With PBEsol, we obtain for the (11-20) surface of Mg2Zn2S3Se (P3m1) (7.9 Å film) an electron affinity χ of 3.44 eV.

With PBEsol+D3(BJ), we obtain for a sheet of Sb4TeS5 (remark: doubtful) an electron affinity χ of 4.23 eV.

With PBE+D3(BJ), we obtain for a two-dimensional crystal of SnPt2Se6 (C2/m, #12) (2 layers) an electron affinity χ of 4.68 eV.

In experiments on PbSe (Fm-3m), the electron affinity is 4.2 eV. With r2SCAN, we obtain for the (0 0 1) face of clausthalite (PbSe) (9.4 Å film) an electron affinity χ of 3.55 eV.

Calculations on a two-dimensional crystal of WMoSO3 with PBEsol+U (remark: doubtful) yield an electron affinity χ of 4.09 eV.

Calculations on the (11-20) HgZnS2 surface (P3m1, #156) (7.9 Å film) with HSE06@PBE yield an electron affinity χ of 4.09 eV.

In experiments on CdS (P63mc), the electron affinity is 4.5 eV. With HSE06@PBE, we obtain for the (11-20) surface of wurtzite CdS (P63mc) (4.1 Å film) an electron affinity χ of 3.57 eV.

Calculations on the (1 1 0) SnSeS surface (Imma, #74) (13.3 Å film) with r2SCAN yield an electron affinity χ of 5.28 eV.

With r²SCAN+D3(BJ), we obtain for the (1 0 0) In3P2Sb surface (Imm2, #44) (8.6 Å film) an electron affinity χ of 3.81 eV.

With PBEsol, we obtain for the (1 1 0) BC8 Si surface (7.1 Å film, hydrogen-capped) an electron affinity χ of 3.60 eV.

With WC, we obtain for the (10-10) AuScO2 surface (P63/mmc, #194) (13.9 Å film) an electron affinity χ of 3.34 eV.

Calculations on the (100) surface of Ga2Te5 (I4/m) (7.9 Å film) with r²SCAN+D3(BJ) yield an electron affinity χ of 4.09 eV.

Calculations on the (11-20) surface of MgCdZnO3 (P3m1) (4.6 Å film) with PBEsol yield an electron affinity χ of 4.30 eV.

Calculations on the (10-10) PbCdSSe surface (P63mc, #186) (10.7 Å film) with HSE06@PBE yield an electron affinity χ of 3.62 eV.

Calculations on the (0 0 1) HfOS surface (P213, #198) (11.3 Å film) with PBE yield an electron affinity χ of 2.92 eV.

Calculations on a two-dimensional crystal of BiSbTe3 with r²SCAN+D3(BJ) (remark: doubtful) yield an electron affinity χ of 4.42 eV.

Calculations on the (0001) surface of β-Sn3N4 (P63/m) (5.2 Å film) with PBEsol yield an electron affinity χ of 5.61 eV.

With HSE06, we obtain for the (11-20) Mg4TeSe3 surface (R3m, #160) (4.3 Å film) an electron affinity χ of 3.00 eV.

With PBE, we obtain for the (11-20) NaSnP surface (P63mc, #186) (7.7 Å film) an electron affinity χ of 2.61 eV.

Calculations on a (11-20) film of InGaN2 (about 8 Å thick (on the ordered crystal's own axes)) with rSCAN yield an electron affinity χ of 4.61 eV.

With rev-vdW-DF2, we obtain for a two-dimensional crystal of GeBiSbTe4 (R3m, #160) (1 layer) (remark: doubtful) an electron affinity χ of 4.99 eV.

With PBEsol, we obtain for the (1 1 0) double perovskite Ba2YNbO6 surface (11.9 Å film) an electron affinity χ of 2.68 eV.

Calculations on the (0 0 1) Li2HOI surface (Pnma, #62) (9.9 Å film) with PBE yield an electron affinity χ of 2.02 eV.

Calculations on the (11-20) MgZnO2 surface (R3m, #160) (4.8 Å film) with PBEsol yield an electron affinity χ of 3.53 eV.